DFT results

Pd4Pt3Co (C2/m) by r²SCAN -> ⟨d⟩ from the Pd site to its 12 NNs 2.751 angstrom
Pd5Si (C2/m) by r²SCAN -> ⟨d⟩ from the Pd site to its 12 NNs 2.792 angstrom
Mn2Au4Pd3 (C2/m) by r²SCAN (remark: not the ground state) -> ⟨d⟩ from the Pd site to its 12 NNs 2.829 angstrom
PdNi2 (P2/m) by PBEsol -> ⟨d⟩ from the Pd site to its 12 NNs 2.586 angstrom
Li3Pd7 (C2/m) by PBEsol -> ⟨d⟩ from the Pd site to its 12 NNs 2.695 angstrom
Pd5Sn (C2/m) by r²SCAN -> ⟨d⟩ from the Pd site to its 12 NNs 2.809 angstrom
Sn3Pd8 (C2/m) by PBEsol -> ⟨d⟩ from the Pd site to its 12 NNs 2.825 angstrom
Pd7Au3 (C2/m) by r²SCAN -> ⟨d⟩ from the Pd site to its 12 NNs 2.808 angstrom
Pt4Co2Pd2Fe (Cm) by r²SCAN -> ⟨d⟩ from the Pd site to its 12 NNs 2.721 angstrom
PdNiFe8Mn4 (C2) by PBEsol (remark: doubtful) -> ⟨d⟩ from the Pd site to its 12 NNs 2.525 angstrom